alpha-Hg2MoO4 in C2/c; PBEsol; electron effective mass m* 0.58 m_0
ScBi3Ru2O9 in C2/m, no. 12, P = 15 GPa; HSE06; atomic volume 12.0 Å³/atom
BaCaPb in Pnma, no. 62, P = 2 GPa; r2SCAN; maximum distance from Ba to its first-shell neighbors 4.558 Å; ΔV/V0 -6.103 %
ordered AgCNTe0.75S0.25 in Pm, no. 6; TASK; median optical excitation energy 6.478 eV
CdSiCl6 in R-3, no. 148; GW (G₀W₀@r2SCAN); theoretical minimum vertical band gap 4.793 eV
SiSe2 in P6322, no. 182; r2SCAN+rVV10; hole eff. mass (directional harmonic avg.) 0.747 m_0
ZnCuAl4O8 in F-43m, no. 216, P = 2 GPa; PBEsol+U; theoretical energy band gap 0.00 eV
NaBiSn2O6 in P4/mmm, no. 123; SevenNet-l3i5+D3(BJ) (machine-learned potential); G_VRH 71.73 GPa; E_Hill 186.1 GPa; C11 267.6 GPa; C12 82.61 GPa; C13 95.52 GPa; C33 296.5 GPa
FeRhIr4 in Amm2, no. 38; PBEsol; atomic volume 13.5 Å³/atom
Cd5Mg2Te7 in R3m, -2.4% uniaxial strain along [0001]; mTASK; hole eff. mass (directional harmonic avg.) 0.397 m_0
CrHgO2 in R-3m, spins parallel; PBEsol; theoretical energy band gap 0.00 eV
CaNaAuGeS4 in C2; HSE06; lattice parameter a 9.370 Å; cell parameter along the b axis 7.083 Å; length of lattice vector c 6.978 Å; ρ 4.011 g/cc; nearest-neighbor distance averaged over all atoms 2.377 Å; cell angle beta (conventional cell) 124.5 degrees
SnZn3 in Pm-3m; r2SCAN (remark: doubtful); average electron speed at the Fermi level 14.13 10⁵ m/s
LuNi2TaO6 in R3, no. 146; CAM-B3LYP; net spin moment 0.00 Bohr magnetons per atom
BeIn5O8 in F-43m, no. 216; r2SCAN; atomic volume 12.7 Å³/atom
BaPdO3 in P63/mmc, no. 194; PBEsol; electron effective mass m* 0.96 m_0